First-principles data

| Crystal | Space group | Method | Result |
|---|---|---|---|
| GeSi7C8 | P3m1 | PBE | hole mass (harmonic mean over directions) 0.617 m_e |
| Al1 Ga3 P4 | Cm, monoclinic | MACE-MPA-0 (machine-learned potential) | volume 21 Å³ per atom |